First-principles data

When dissociation of adsorbed Ir(cyclo[C(CHCH3)CHCHCHCH]) into Ir* and cyclo[C(CHCH3)CHCHCHCH]* on Ir(211) is calculated with harmonic transition-state theory on optB88-vdW//rev-vdW-DF2 (remark: the same calculation in rev-vdW-DF2 missed its lab check on barriers; an adsorbate's ring lies on the surface, and has nearly left its metal; the saddle has no imaginary mode on a rigid slab), the log10 of the forward rate constant in s⁻¹ (200 °C) is 3.0, the log10 of the forward rate constant in s⁻¹ (300 °C) is 4.7 and the log10 of the forward rate constant in s⁻¹ (400 °C) is 5.9.
When the reaction Al(C2H5)2(EtCp)* → Al(C2H5)2* + (EtCp)* on Al-terminated Ni2Al3(10-11) is calculated with harmonic transition-state theory on r2SCAN+rVV10//rev-vdW-DF2 (remark: the same calculation in rev-vdW-DF2 missed its lab check on barriers; an adsorbate's ring lies on the surface, and has nearly left its metal), the log10 of the forward rate constant in s⁻¹ (200 °C) is 12.4, the log10 of the forward rate constant in s⁻¹ (300 °C) is 12.5 and the log10 of the forward rate constant in s⁻¹ (400 °C) is 12.5.
We ran harmonic transition-state theory on r2SCAN+rVV10//rev-vdW-DF2 on the reaction HCOOH* → CHOH* + O* on Pt(111) (remark: the same calculation in rev-vdW-DF2 missed its lab check on barriers) and found that its log10 of the forward rate constant in s⁻¹ (200 °C) is -3.2, its log10 of the forward rate constant in s⁻¹ (300 °C) is -0.6, its log10 of the forward rate constant in s⁻¹ (400 °C) is 1.2, its log10 of the backward rate constant in s⁻¹ (300 °C, per site at unit coverages) is 5.2 and its log10 of the reaction probability per collision from the gas (300 °C) is -10.1.
We ran harmonic transition-state theory on rev-vdW-DF2 on dmap release from adsorbed Al(dmap)(CH3)2, Al(dmap)(CH3)2* → Al(CH3)2* + dmap*, on Al-terminated NiAl(100) (dmap: 1-dimethylamino-2-propoxide) (remark: this method missed its lab check on barriers) and found that its log10 of the forward rate constant in s⁻¹ (200 °C) is 9.1, its log10 of the forward rate constant in s⁻¹ (300 °C) is 9.8, its log10 of the forward rate constant in s⁻¹ (400 °C) is 10.4, its log10 of the backward rate constant in s⁻¹ (300 °C, per site at unit coverages) is 7.3 and its log10 of the reaction probability per collision from the gas (300 °C) is 0.0.
When MoF5(a) → MoF4(a) + F(a) on Si-terminated t-MoSi2(112) predosed to a coverage of 19.4 Mo atoms/nm² (cell cross-section 1.24 nm^2) is calculated with harmonic transition-state theory on optB88-vdW//rev-vdW-DF2 (remark: the same calculation in rev-vdW-DF2 missed its lab check on clean surfaces' barriers; the surface itself rearranges; an adsorbed state may be short-lived; it may split as it lands; the barrier may be far too high, as the top wasn't joined to the reactant; no saddle, as the path falls straight to the products; may be too fast, as any rise to the separated fragments isn't counted; further bonds break past the saddle), the log10 of the forward rate constant in s⁻¹ (200 °C) is 8.0, the log10 of the forward rate constant in s⁻¹ (300 °C) is 9.0 and the log10 of the forward rate constant in s⁻¹ (400 °C) is 9.6.
When the reaction Hf(CH3O)(MeCp)2(NH2)* → Hf(CH3O)(MeCp)2* + NH2* on Hf/N-terminated HfN(100) is calculated with harmonic transition-state theory on r2SCAN+rVV10//rev-vdW-DF2 (remark: the same calculation in rev-vdW-DF2 missed its lab check on barriers), the log10 of the forward rate constant in s⁻¹ (200 °C) is 6.0, the log10 of the forward rate constant in s⁻¹ (300 °C) is 7.2, the log10 of the forward rate constant in s⁻¹ (400 °C) is 8.0 and the log10 of the backward rate constant in s⁻¹ (300 °C, per site at unit coverages) is 11.8.
When the step Al(C2H5)3I* + Cu* -> Al(C2H5)2I* + Cu(C2H5)* over Al/Cu-terminated η2-CuAl(001), axes b < c < a is calculated with harmonic transition-state theory on RPBE//rev-vdW-DF2 (remark: the path's real top is probably higher; only an estimate, as no saddle converged), the log10 of the forward rate constant in s⁻¹ (200 °C, per site at unit coverages) is 4.6, the log10 of the forward rate constant in s⁻¹ (300 °C, per site at unit coverages) is 6.0, the log10 of the forward rate constant in s⁻¹ (400 °C, per site at unit coverages) is 7.0 and the log10 of the backward rate constant in s⁻¹ (300 °C, per site at unit coverages) is 0.5.
When the reaction Ru(C6H6)(chd)* + O* → Ru(cyclo[CCHCHCHCHCH])(chd)* + OH* on Ru(10-11) (chd: 1,3-cyclohexadiene) is calculated with harmonic transition-state theory on optB88-vdW//rev-vdW-DF2 (remark: the same calculation in rev-vdW-DF2 missed its lab check on barriers), the log10 of the forward rate constant in s⁻¹ (200 °C, per site at unit coverages) is 0.2, the log10 of the forward rate constant in s⁻¹ (300 °C, per site at unit coverages) is 2.5 and the log10 of the forward rate constant in s⁻¹ (400 °C, per site at unit coverages) is 4.1.
We ran harmonic transition-state theory on r2SCAN+rVV10//rev-vdW-DF2 on the reaction Rh(MeCp)(chd)* → Rh(MeCp)* + chd* on Rh(111) precovered with 5.7 NH per nm² (1.57 nm² cell, chd: 1,3-cyclohexadiene) (remark: the same calculation in rev-vdW-DF2 missed its lab check on clean surfaces' barriers; DFT didn't follow the whole path; the slab's lower magnetic state isn't used; may be too fast, as any rise to the separated fragments isn't counted) and found that its log10 of the forward rate constant in s⁻¹ (200 °C) is -2.3, its log10 of the forward rate constant in s⁻¹ (300 °C) is 0.5, its log10 of the forward rate constant in s⁻¹ (400 °C) is 2.4 and its log10 of the reaction probability per collision from the gas (300 °C, if the layer doesn't block it) is -8.3.
We ran harmonic transition-state theory on r2SCAN+rVV10//rev-vdW-DF2 on the reaction MoCp(CO)2(NO)* + O* → Mo(CO)2(NO)* + cyclo[CH(O)CHCHCHCH]* on Mo(110) precovered with 4.6 O per nm² (cell cross-section 1.75 nm^2) (remark: the same calculation in rev-vdW-DF2 missed its lab check on clean surfaces' barriers; only an estimate, as no saddle converged; may be too fast, as any rise to the separated fragments isn't counted; further bonds break past the saddle) and found that its log10 of the forward rate constant in s⁻¹ (200 °C, per site at unit coverages) is -36.4, its log10 of the forward rate constant in s⁻¹ (300 °C, per site at unit coverages) is -27.5 and its log10 of the forward rate constant in s⁻¹ (400 °C, per site at unit coverages) is -21.3.
We ran harmonic transition-state theory on r2SCAN+rVV10//rev-vdW-DF2 on the reaction ScCp2Cl* → ScCpCl* + (Cp)* on Al/Sc-terminated Al3Sc(111) precovered with 10.3 Sc per nm² (cell cross-section 2.03 nm^2) (remark: the same calculation in rev-vdW-DF2 missed its lab check on clean surfaces' barriers; the program warned about an electronic state; an adsorbed state may be short-lived; it may split as it lands; may include the slab's own magnetism; DFT didn't follow the whole path; may be too fast, as any rise to the separated fragments isn't counted) and found that its log10 of the forward rate constant in s⁻¹ (200 °C) is 9.2, its log10 of the forward rate constant in s⁻¹ (300 °C) is 9.9 and its log10 of the forward rate constant in s⁻¹ (400 °C) is 10.4.
When the reaction ZrCp2Cl2* + AlI3* → ZrCp2Cl* + AlClI3* on Al-terminated D023-ZrAl3(110) is calculated with harmonic transition-state theory on r2SCAN+rVV10//rev-vdW-DF2 (remark: the same calculation in rev-vdW-DF2 missed its lab check on barriers; a lower minimum lies just before the saddle; only an estimate, as no saddle converged; further bonds break past the saddle), the log10 of the forward rate constant in s⁻¹ (200 °C, per site at unit coverages) is 6.5, the log10 of the forward rate constant in s⁻¹ (300 °C, per site at unit coverages) is 7.7 and the log10 of the forward rate constant in s⁻¹ (400 °C, per site at unit coverages) is 8.6.
When the reaction Ru(tmm)(CO)3* → Ru(CH2C(CH)CH2)(CO)3* + H* on Al-terminated RuAl(100) precovered with 3.1 CH3CH(CH2)CH3 per nm² (1.61 nm² cell, tmm: trimethylenemethane) is calculated with harmonic transition-state theory on optB88-vdW//rev-vdW-DF2 (remark: the same calculation in rev-vdW-DF2 missed its lab check on clean surfaces' barriers; may be too fast, as any rise to the separated fragments isn't counted), the log10 of the forward rate constant in s⁻¹ (200 °C) is -0.7, the log10 of the forward rate constant in s⁻¹ (300 °C) is 1.6, the log10 of the forward rate constant in s⁻¹ (400 °C) is 3.2 and the log10 of the reaction probability per collision from the gas (300 °C, if the layer doesn't block it) is -4.8.
We ran harmonic transition-state theory on r2SCAN+rVV10//rev-vdW-DF2 on the reaction AlCl3* → AlCl2* + Cl* on Al-terminated γ-TiAl(110) precovered with 4.4 N(CH3)2 per nm² (1.37 nm² cell) (remark: the same calculation in rev-vdW-DF2 missed its lab check on clean surfaces' barriers; the surface itself rearranges; the layer rearranges into a higher form than its reference, and a lower one may exist; the saddle has no imaginary mode on a rigid slab; the slab's lower magnetic state isn't used; may be too fast, as any rise to the separated fragments isn't counted) and found that its log10 of the forward rate constant in s⁻¹ (200 °C) is 9.4, its log10 of the forward rate constant in s⁻¹ (300 °C) is 9.8 and its log10 of the forward rate constant in s⁻¹ (400 °C) is 10.2.
We ran harmonic transition-state theory on RPBE//rev-vdW-DF2 on the AlH(CH3)2* → Al(CH3)2* + H* step on Al-terminated Al3Ta(110) at a CH3O precoverage of 8.6 nm⁻² (cell cross-section 1.4 nm^2) (remark: the surface itself rearranges; the layer rearranges into a higher form than its reference, and a lower one may exist; an adsorbed state may be short-lived; the layer has a lower arrangement that the search missed; the barrier may be too low, as DFT didn't follow the whole path; the reactant is unbound in this method, so this means little) and found that its log10 of the forward rate constant in s⁻¹ (200 °C) is 4.9, its log10 of the forward rate constant in s⁻¹ (300 °C) is 6.2 and its log10 of the forward rate constant in s⁻¹ (400 °C) is 7.1.
We ran harmonic transition-state theory on r2SCAN+rVV10//rev-vdW-DF2 on the reaction Cu(hfac)(cod)* → Cu(hfac)* + cod* on Al-terminated θ-CuAl2(001) precovered with 3.8 CH3 per nm² (1.83 nm² cell, cod: 1,5-cyclooctadiene, hfac: hexafluoroacetylacetonate) (remark: the same calculation in rev-vdW-DF2 missed its lab check on clean surfaces' barriers; the surface itself rearranges; a bond is so stretched that an adsorbate may be little more than its pieces; an adsorbed state may be short-lived; it may split as it lands; the saddle has no imaginary mode on a rigid slab; the search may have missed a lower arrangement of the layer; may be too fast, as any rise to the separated fragments isn't counted; further bonds break past the saddle) and found that its log10 of the forward rate constant in s⁻¹ (200 °C) is 1.8, its log10 of the forward rate constant in s⁻¹ (300 °C) is 3.8 and its log10 of the forward rate constant in s⁻¹ (400 °C) is 5.2.
We ran harmonic transition-state theory on rev-vdW-DF2 on Si2Cl6* → SiCl2SiCl3* + Cl* on Si-terminated C54-TiSi2(111) with 5.1 I/nm² preadsorbed (cell cross-section 1.36 nm^2) (remark: this method missed its lab check on clean surfaces' barriers; the layer rearranges into a higher form than its reference, and a lower one may exist; only an estimate, as no saddle converged; may be too fast, as any rise to the separated fragments isn't counted) and found that its log10 of the forward rate constant in s⁻¹ (200 °C) is -12.7, its log10 of the forward rate constant in s⁻¹ (300 °C) is -8.4, its log10 of the forward rate constant in s⁻¹ (400 °C) is -5.3 and its log10 of the reaction probability per collision from the gas (300 °C, if the layer doesn't block it) is -21.4.
When the reaction Ta((CH3)3CN)(N(CH3)2)3(NH2)* + H* → Ta((CH3)3CN)(N(CH3)2)2(NH2)* + HN(CH3)2* on N-terminated ε-TaN(10-11) is calculated with harmonic transition-state theory on optB88-vdW//rev-vdW-DF2 (remark: the same calculation in rev-vdW-DF2 missed its lab check on barriers; only an estimate, as no saddle converged; further bonds break past the saddle), the log10 of the forward rate constant in s⁻¹ (200 °C, per site at unit coverages) is -7.9, the log10 of the forward rate constant in s⁻¹ (300 °C, per site at unit coverages) is -4.2, the log10 of the forward rate constant in s⁻¹ (400 °C, per site at unit coverages) is -1.6 and the log10 of the backward rate constant in s⁻¹ (300 °C, per site at unit coverages) is -13.0.
When the reaction Pt(CH3)2(CO)2* → Pt(CH3)(CO)2* + CH3* on Si-terminated PtSi(011) (axes b < a < c) precovered with 3.8 CH3 per nm² (cell cross-section 1.58 nm^2) is calculated with harmonic transition-state theory on RPBE//rev-vdW-DF2 (remark: may be too fast, as any rise to the separated fragments isn't counted; the reactant is unbound in this method, so this means little), the log10 of the forward rate constant in s⁻¹ (200 °C) is 6.9, the log10 of the forward rate constant in s⁻¹ (300 °C) is 7.8 and the log10 of the forward rate constant in s⁻¹ (400 °C) is 8.5.
We ran harmonic transition-state theory on rev-vdW-DF2 on the reaction [CH3][N]1[Si]2[N]([CH3])[C]12[CH3]* → cyclo[C(CH3)N(CH3)SiN(CH3)]* on Ni/Si-terminated NiSi(010) (axes b < a < c) (remark: this method missed its lab check on barriers; further bonds break past the saddle) and found that its log10 of the forward rate constant in s⁻¹ (200 °C) is 9.0, its log10 of the forward rate constant in s⁻¹ (300 °C) is 9.6, its log10 of the forward rate constant in s⁻¹ (400 °C) is 9.9 and its log10 of the backward rate constant in s⁻¹ (300 °C) is 12.7.
We ran harmonic transition-state theory on r2SCAN+rVV10//rev-vdW-DF2 on the SiH2Cl2* → SiH2Cl* + Cl* step on Si-terminated Mo3Si(110) at a PF3 precoverage of 3.7 nm⁻² (cell cross-section 1.35 nm^2) (remark: the same calculation in rev-vdW-DF2 missed its lab check on clean surfaces' barriers; the layer rearranges into a higher form than its reference, and a lower one may exist; an adsorbed state may be short-lived) and found that its log10 of the forward rate constant in s⁻¹ (200 °C) is 7.8, its log10 of the forward rate constant in s⁻¹ (300 °C) is 8.7 and its log10 of the forward rate constant in s⁻¹ (400 °C) is 9.3.